At the r2SCAN level, Ti₂Ru [Cmcm, No. 63] shows a unscreened plasma energy of free electrons of 3.99 eV, a least unscreened plasma energy over polarisations of 3.58 eV, a lowest plasmon of 10.14 eV, a sunlight absorbed by an opaque piece of 42 %, a daylight through a 10 nm film of 14 % and a width of hyperbolic range of 0.00 eV.
At the r2SCAN level, CaAu₂Ga [R3̄m, No. 166] shows a unscreened plasma energy of free electrons of 6.85 eV, a least unscreened plasma energy over polarisations of 4.49 eV, a lowest plasmon of 2.98 eV, a width of clear window above plasmon of 0.00 eV, a plasmonic quality −ε1/ε2 at 633 nm of 1.7 and a sunlight absorbed by an opaque piece of 29 %.
According to r2SCAN, Sc2MgAu [P4/mmm] has a unscreened plasma energy of free electrons of 4.22 eV, a least unscreened plasma energy over polarisations of 3.32 eV, a lowest plasmon of 12.03 eV, a plasmonic quality −ε1/ε2 at 633 nm of 0.28, a sunlight absorbed by an opaque piece of 44 % and a daylight through a 10 nm film of 36 %.
At the r2SCAN level, Y₄InGa₁₂ [Im3̄m, No. 229] shows a unscreened plasma energy of free electrons of 4.53 eV, a lowest plasmon of 13.85 eV, a plasmonic quality −ε1/ε2 at 633 nm of 0.42, a sunlight absorbed by an opaque piece of 29 %, a daylight through a 10 nm film of 14 % and a mean interband ε2 from 800 to 2500 nm of 59.
According to r2SCAN, Pd9AuZn2 [P4/mmm] has a unscreened plasma energy of free electrons of 4.92 eV, a least unscreened plasma energy over polarisations of 4.65 eV, a plasmonic quality −ε1/ε2 at 633 nm of 0.65, a sunlight absorbed by an opaque piece of 29 %, a daylight through a 10 nm film of 26 % and a width of hyperbolic range of 0.00 eV.
At the r2SCAN level, Sr₂PtAuGa₄ [Amm2, No. 38] shows a unscreened plasma energy of free electrons of 4.50 eV, a least unscreened plasma energy over polarisations of 3.67 eV, a lowest plasmon of 12.45 eV, a plasmonic quality −ε1/ε2 at 633 nm of 0.44, a sunlight absorbed by an opaque piece of 40 % and a daylight through a 10 nm film of 35 %.
At the r2SCAN level, TiTa₂Ir [Ama2, No. 40] shows a unscreened plasma energy of free electrons of 3.96 eV, a least unscreened plasma energy over polarisations of 3.73 eV, a lowest plasmon of 23.00 eV, a plasmonic quality −ε1/ε2 at 633 nm of 0.00, a sunlight absorbed by an opaque piece of 37 % and a daylight through a 10 nm film of 11 %.
According to r2SCAN, Y6ZnSe3S2 [C2/m] has a unscreened plasma energy of free electrons of 3.29 eV, a least unscreened plasma energy over polarisations of 3.04 eV, a lowest plasmon of 16.79 eV, a plasmonic quality −ε1/ε2 at 633 nm of 0.19, a sunlight absorbed by an opaque piece of 53 % and a daylight through a 10 nm film of 52 %.
According to r2SCAN, Sc₄Co₃Pt [Pmmm, No. 47] has a unscreened plasma energy of free electrons of 4.70 eV, a least unscreened plasma energy over polarisations of 4.37 eV, a lowest plasmon of 13.74 eV, a sunlight absorbed by an opaque piece of 49 %, a daylight through a 10 nm film of 28 % and a width of hyperbolic range of 0.00 eV.
At the r²SCAN+rVV10 level, Ba₂PtAs₂ [C2/m, No. 12] shows a unscreened plasma energy of free electrons of 2.21 eV, a least unscreened plasma energy over polarisations of 0.86 eV, a lowest plasmon of 11.61 eV, a sunlight absorbed by an opaque piece of 60 %, a daylight through a 10 nm film of 40 % and a width of hyperbolic range of 0.26 eV.
According to r2SCAN, Ta₄Nb₃Ru [P4/mmm, No. 123] has a unscreened plasma energy of free electrons of 6.33 eV, a least unscreened plasma energy over polarisations of 4.14 eV, a lowest plasmon of 21.94 eV, a plasmonic quality −ε1/ε2 at 633 nm of 0.33, a sunlight absorbed by an opaque piece of 33 % and a daylight through a 10 nm film of 21 %.
According to r2SCAN, Sr₄Ir₃C₅ [C2/m, No. 12] has a unscreened plasma energy of free electrons of 2.28 eV, a least unscreened plasma energy over polarisations of 0.33 eV, a lowest plasmon of 1.51 eV, a width of clear window above plasmon of 0.00 eV, a sunlight absorbed by an opaque piece of 61 % and a daylight through a 10 nm film of 49 %.
At the r2SCAN level, LaMg₃In₂ [C2/m, No. 12] shows a unscreened plasma energy of free electrons of 2.46 eV, a least unscreened plasma energy over polarisations of 1.78 eV, a lowest plasmon of 11.55 eV, a plasmonic quality −ε1/ε2 at 633 nm of 0.28, a sunlight absorbed by an opaque piece of 36 % and a daylight through a 10 nm film of 17 %.
According to r²SCAN+rVV10, PdTe4 [Pmna] has a unscreened plasma energy of free electrons of 3.00 eV, a least unscreened plasma energy over polarisations of 2.35 eV, a lowest plasmon of 17.46 eV, a plasmonic quality −ε1/ε2 at 633 nm of 0.34, a sunlight absorbed by an opaque piece of 37 % and a daylight through a 10 nm film of 17 %.
At the r2SCAN level, Th₆AsP₂S₃ [C2/m, No. 12] shows a unscreened plasma energy of free electrons of 4.91 eV, a least unscreened plasma energy over polarisations of 4.64 eV, a lowest plasmon of 13.52 eV, a plasmonic quality −ε1/ε2 at 633 nm of 1.2, a sunlight absorbed by an opaque piece of 37 % and a daylight through a 10 nm film of 67 %.
According to r2SCAN, La2Au3Si3 [Pmmn] has a unscreened plasma energy of free electrons of 3.31 eV, a least unscreened plasma energy over polarisations of 2.79 eV, a lowest plasmon of 13.08 eV, a sunlight absorbed by an opaque piece of 48 %, a daylight through a 10 nm film of 27 % and a width of hyperbolic range of 0.00 eV.